Simulation summary

Ga-site vacancy close to the interface of SiO₂ on the polar Al₀.₂₅Ga₀.₇₅N faces, interface 1, metal-polar (0001) surface of Al₀.₂₅Ga₀.₇₅N adjoining SiO₂: site 5.8 Å within Al₀.₂₅Ga₀.₇₅N, bonded to 4 N by TASK (remark: one site in one model; the defect moves or rebonds away from this site; not converged with the cell's size; an unsure charge correction; the same calculation in HSE06 missed its lab check) → (+3/+2) charge transition level above the VBM of Al₀.₂₅Ga₀.₇₅N 0.94 eV
amorphous In-Ga-Zn oxide (In:Ga:Zn = 1:4:1), O atom (neighbours Ga at 1.87 Å (which has 4 O), Ga at 1.92 Å (4 O), Ga at 2.12 Å (5 O); 3.95 Å from the defect) at an O vacancy (charge +2; the missing O was bonded to 1 In and 2 Ga; nearest metals Ga at 2.4 Å, In at 2.5 Å, Ga at 2.9 Å, Ga at 2.9 Å and Ga at 3.3 Å) by r2SCAN with half a core hole (remark: such values missed their lab check; a learned potential made the glass) → O K-edge absorption onset shift relative to the same atom without the defect -0.77 eV, O K-edge XANES centroid shift (same atom, with defect minus without) -0.35 eV
hexagonal lanthanum sesquioxide, defect pair of Hf substituting for La and an O interstitial, lowest formation energy configuration for each q by r2SCAN (remark: the supercell may bias an open shell's anisotropy; not checked against measurements) → lowest eigenvalue of the elastic dipole tensor in charge state +2, with the Fermi level at the VBM (positive for lattice expansion) -3.3 eV, intermediate principal value of the force dipole tensor (elastic dipole, positive for dilation of the crystal) in the +2 charge state, EF at the valence band top 1.9 eV, highest elastic dipole principal value for the defect with charge +2, Fermi level at the top of the valence band (expansion positive) 10.1 eV
bare monoclinic HfO2(-111), band of the antisymmetric Si-C stretch of CH3 bonded to Si (mixed with the rock of CH3 bonded to Si; skeletal bend at Si bonded to two C, N and O; one mode per cell) at the reacting site after the step SiMe2(NMe2)2 → SiMe2(NMe2)* + NMe2*, 1.3 nm² cell by PBEsol (remark: such values missed their lab check in r2SCAN+rVV10; the product may have lower forms) → band position (harmonic approximation) 783 cm-1
Cl-for-O substitution in amorphous In-Ga oxide with 1 In to every 5 Ga, O site, d(O–Ga) = 1.91, 2.06, 2.07 Å and d(O–In) = 2.33 Å in the defect-free cell by DD-PBE0 (remark: a learned potential made the glass; not checked against measurements; one site in one model; includes a lasting rearrangement of the glass) → Fermi level, counted upwards from the conduction band minimum, at which the ion takes two electrons and parts into a neutral O vacancy and a distant ion (charge +1) 0.06 eV
O* on W(100), oxygen coverage of 1.2 nm⁻², most stable position by rev-vdW-DF2 → frozen-host frequency of the lowest-lying of the three vibrational modes of the oxygen atom 190 cm-1, intermediate frequency among the three frozen-host vibrational modes of the oxygen atom 366 cm-1, frequency ν of the stiffest of the three localized O modes with the host held fixed 583 cm-1
beta-Si3N4 (space group P63/m), Al on Si's site next to Al on Si's site, in its lowest form at each charge by HSE06 (remark: not checked against measurements) → (-/0) CTL above the VBM 0.55 eV, dε(0/-1)/dP, referenced to the VBM 18 meV/GPa, pressure coefficient of EC − ε(0/-1) -4 meV/GPa
wurtzite gallium mononitride (space group P6₃mc, hexagonal), defect pair of Li substituting for Ga and Sn substituting for Ga, lowest formation energy configuration for each q by HSE06 (remark: the spin is unsure; not checked against measurements) → (0/+) CTL above the VBM 0.30 eV, dε(+1/0)/dP, referenced to the VBM -10 meV/GPa, pressure coefficient of EC − ε(+1/0) 48 meV/GPa